Crystal  Symmetry  Case  Method  Remark  Result
scheelite-type MoSrO4  -  substitutional silver impurity at the strontium site, 1 out of 4  N12  -  ΔE_sub 8.39 eV
PtCoCa2N  P4/mmm, tetragonal  neutral cobalt vacancy defect, cell size N_atoms = 30  PBEsol  doubtful  electronic DOS in a window of about ±0.4 eV centered on the Fermi energy 0.418 states/eV per atom; spin polarisation near the Fermi level -2.62 %; net μ_spin per cell 1.865 μB; maximum spin magnetic moment on a single atom 1.007 μB